Simulation summary

| formula | space group | case | method | mean density of states in a window of roughly ±0.4 eV centred on E_F [states/eV per atom] |
|---|---|---|---|---|
| MnP-type WP | Pnma | Bi at the P position, substituted fraction x = 1/16 | r²SCAN+D3(BJ) | 0.455 |
| Y4SnBi2 | I-42d | In at the Sn position, substituted fraction x = 1/4 | r²SCAN+SOC | 0.848 |
| IrAgBi2O8 | P2/m | Te at the Bi position, substituted fraction x = 1/4 | DFT (r2SCAN) | 0.416 |
| Sr2Zn4In3Ge | C222 | - | DFT-PBEsol | 0.356 |